Simulation summary

compound & case & functional & average Bader charge of Al [e] & average Bader charge of N [e] \\
\hline
zinc blende AlN & stress-free & r²SCAN+rVV10 & 2.49 & -2.49 \\